formula; case; theory; remark; result
decomposition of adsorbed CCCHCHCC to adsorbed CCHCHCC and adsorbed atomic carbon on the Mo(321) surface; -; harmonic transition-state theory on r2SCAN+rVV10//rev-vdW-DF2; the same calculation in rev-vdW-DF2 missed its lab check on barriers; "log₁₀ of the forward rate constant k_f (s⁻¹) at 200 °C 2.3; log₁₀ of the forward rate constant k_f (s⁻¹) at 300 °C 4.1; log₁₀ of the forward rate constant k_f (s⁻¹) at 400 °C 5.5; base-10 logarithm of the per-site reverse rate constant in s⁻¹ at 300 °C and unit coverages 0.9"
dissociation of adsorbed CH3CCH2 into CH3CCH* and H* on Si-terminated C54 TiSi2(111); -; harmonic transition-state theory on RPBE//rev-vdW-DF2; -; "log₁₀ of the forward rate constant k_f (s⁻¹) at 200 °C 7.4; log₁₀ of the forward rate constant k_f (s⁻¹) at 300 °C 8.4; log₁₀ of the forward rate constant k_f (s⁻¹) at 400 °C 9.1; base-10 logarithm of the per-site reverse rate constant in s⁻¹ at 300 °C and unit coverages 7.1"
the reaction IrF6* → IrF5* + F* on Ir(111) precovered with 5.8 F per nm²; 1.03 nm² cell; harmonic transition-state theory on r2SCAN+rVV10//rev-vdW-DF2; "the same calculation in rev-vdW-DF2 missed its lab check on clean surfaces' barriers; may be too fast, as any rise to the separated fragments isn't counted"; "log₁₀ of the forward rate constant k_f (s⁻¹) at 200 °C 9.0; log₁₀ of the forward rate constant k_f (s⁻¹) at 300 °C 9.7; log₁₀ of the forward rate constant k_f (s⁻¹) at 400 °C 10.2; log10 of the reactive uptake coefficient at 300 °C, excluding site blocking by the layer 0.0"
dissociation step Al(CH3)(a) → Al(a) + CH3(a) on rhodium (211); -; harmonic transition-state theory on optB88-vdW//rev-vdW-DF2; the same calculation in rev-vdW-DF2 missed its lab check on barriers; "log₁₀ of the forward rate constant k_f (s⁻¹) at 200 °C 7.7; log₁₀ of the forward rate constant k_f (s⁻¹) at 300 °C 8.4; log₁₀ of the forward rate constant k_f (s⁻¹) at 400 °C 8.9; base-10 logarithm of the per-site reverse rate constant in s⁻¹ at 300 °C and unit coverages 9.0"
surface reaction CH2CHCCH2O(ads) + O(ads) → CHCHCCH2O(ads) + OH(ads) on Ru(10-15); -; harmonic transition-state theory on rev-vdW-DF2; this method missed its lab check on barriers; "log10 k_fwd (s⁻¹ per site, unit coverages) at 200 °C -0.7; log10 k_fwd (s⁻¹ per site, unit coverages) at 300 °C 1.7; log10 k_fwd (s⁻¹ per site, unit coverages) at 400 °C 3.4; base-10 logarithm of the per-site reverse rate constant in s⁻¹ at 300 °C and unit coverages 1.4"
reaction COH* → OH* + C* on Al-terminated θ-CuAl2(001); -; harmonic transition-state theory on optB88-vdW//rev-vdW-DF2; the same calculation in rev-vdW-DF2 missed its lab check on barriers; "log₁₀ of the forward rate constant k_f (s⁻¹) at 200 °C 9.5; log₁₀ of the forward rate constant k_f (s⁻¹) at 300 °C 10.0; log₁₀ of the forward rate constant k_f (s⁻¹) at 400 °C 10.4; base-10 logarithm of the per-site reverse rate constant in s⁻¹ at 300 °C and unit coverages -4.3"
elementary step Mo(NH3)(CO)2* → Mo(CO)2* + NH3* on the Mo/N termination of β-Mo2N(001); -; harmonic transition-state theory on RPBE//rev-vdW-DF2; the surface itself rearranges; "log₁₀ of the forward rate constant k_f (s⁻¹) at 200 °C 2.9; log₁₀ of the forward rate constant k_f (s⁻¹) at 300 °C 4.8; log₁₀ of the forward rate constant k_f (s⁻¹) at 400 °C 6.2"